N adatom defect on a suspended 1T-SnSe2 monolayer | HSE06 (remark: a further charge may be stable; a charge is only barely stable) | thermodynamically stable charge state with the Fermi level at mid-gap 0.00 e | highest stable charge state 1 e | lower limit of the stable charge-state range -1 e
substitutional CH on the Se site in freestanding single-layer 1T-ZrSe2 | HSE06 | thermodynamically stable charge state with the Fermi level at mid-gap -1 e | highest stable charge state 1 e | lower limit of the stable charge-state range -1 e
OH on Sb's site in free-standing monolayer antimonene (buckled honeycomb) | HSE06 | thermodynamically stable charge state with the Fermi level at mid-gap 0.00 e | highest stable charge state 0.00 e | lower limit of the stable charge-state range -1 e
freestanding monolayer h-BN with Fe substituted at the N site | r2SCAN+rVV10 | thermodynamically stable charge state with the Fermi level at mid-gap 0.00 e